Calculations on SrLa$_{3}$Ag$_{2}$Zn$_{2}$ [Cm] with HSE06 yield a calculated energy gap of 0.00 eV. With HSE06, we obtain for the (11-20) surface of Cr2C [R-3m] (5.5 Å film) a calculated energy gap of 0.00 eV. With PBEsol+DMFT, we obtain for WRu$_{2}$ [I4$_{1}$/amd] a calculated energy gap of 0.00 eV. With PBEsol, we obtain for HfCo2B2 [I4/mmm] a calculated energy gap of 0.00 eV. With HSEsol, we obtain for the (010) face of Al$_{2}$O$_{3}$ [C2/c] (slab thickness = 5.7 Å) a calculated energy gap of 5.06 eV. Experiment gives bulk Al2O3 (phase not stated) a band gap of 9.0 eV (bulk). Calculations on the (110) face of PdZn$_{5}$ [Amm2] (slab thickness = 5.8 Å) with PBEsol yield a calculated energy gap of 0.00 eV. Calculations on the (001) surface of Ti4VN4 [I4/m] (8.4 Å film) with TM yield a calculated energy gap of 0.00 eV. With PBEsol+DMFT, we obtain for the (110) face of V$_{2}$AuS$_{4}$ [Imm2] (slab thickness = 6.1 Å) a calculated energy gap of 0.00 eV.